Computed values

When cubic PZO is calculated with MACE-MPA-0 (machine-learned potential), the lowest zone-center optical phonon frequency (negative if imaginary) is -131.2 cm⁻¹. When FeB-type titanium monosilicide (Pnma, #62) (ε_[010] = +1%, uniaxial) is calculated with DFT-PBEsol, the lowest zone-center optical phonon frequency (negative if imaginary) is 171.7 cm⁻¹. We ran DFT-PBEsol on Ga2AlPAs2 (P3m1, #156) (-0.75% equibiaxial strain in (11-20)) and found that its lowest zone-center optical phonon frequency (negative if imaginary) is 54.24 cm⁻¹. When Sr3Si2P4 (C2/c, #15) (cell parameters taken from Sr3Si2As4) is calculated with SevenNet-l3i5 (machine-learned potential), the lowest zone-center optical phonon frequency (negative if imaginary) is 34.62 cm⁻¹. We ran DFT-r2SCAN on SbNbO4 (Pna21, #33) (-0.5% equibiaxial strain in (001)) and found that its lowest zone-center optical phonon frequency (negative if imaginary) is 47.73 cm⁻¹, its mean electronic dielectric constant ε_∞ is 5.684 and its zero-frequency electronic refractive index (directional average) is 2.384. As measured, unstrained SbNbO4 (stibiocolumbite, Pna21) has a refractive index of 2.46 (at 589 nm, greatest principal value). When Sb2FeAlO6 (C2/m) is calculated with SevenNet-0 (machine-learned potential), the lowest zone-center optical phonon frequency (negative if imaginary) is -319.8 cm⁻¹. We ran PBE+D3(BJ) on alpha-magnesium chloride and found that its lowest zone-center optical phonon frequency (negative if imaginary) is 157.0 cm⁻¹, its mean electronic dielectric constant ε_∞ is 2.871, its zero-frequency electronic refractive index (directional average) is 1.694 and its extraordinary minus ordinary refractive index is -0.077. Experimentally, MgCl2 (R-3m) has a refractive index of 1.675 (at 589 nm). We ran EAM (force field) on alpha-zirconium (P63/mmc, #194) (ε_biax = +3% in the (10-10) plane, all other strains zero) and found that its lowest zone-center optical phonon frequency (negative if imaginary) is 93.44 cm⁻¹.